DFT results

compound & symmetry & system & method & remark & energy relative to the ferromagnetic start [meV per V atom] \\
\hline
alpha-VSO5 & P4/n & no spin & DFT (PBE) & doubtful: it includes the strain energy of another functional's geometry & 482.9 \\
Al3V2As3 & R32 & no spin & RPBE & doubtful: it includes the strain energy of another functional's geometry & 146.4 \\
Mg2VO4 & Fd-3m & no spin & DFT-LDA & doubtful: it includes the strain energy of another functional's geometry & 215.9 \\
VSi₅C₆ & P3m1, No. 156 & spin polarisation off & DFT (PBE) & doubtful: it includes the strain energy of another functional's geometry & 18.37 \\
cubic PbVO₃ & Pm3̄m, No. 221 & AFM stacking of FM (110) layers & DFT (PBE) & doubtful & 0.36 \\
V₂TaNbO₈ & Pm, No. 6 & AFM stacking of FM (010) layers & DFT-LDA & doubtful & 114.4 \\
CaVS₃ & P4mm, No. 99 & spin polarisation off & SCAN & doubtful: it includes the strain energy of another functional's geometry & 266.9 \\
VNbO4 & P21/c & no spin & PW91 & doubtful: it includes the strain energy of another functional's geometry & 352.4 \\
WVO₄ & Pmma, No. 51 & spin polarisation off & DFT (PBE) & doubtful & 166.0 \\
VSnS₄ & P3m1, No. 156 & AFM stacking of FM (101̄0) layers & DFT-LDA & doubtful: it includes the strain energy of another functional's geometry & 68.10 \\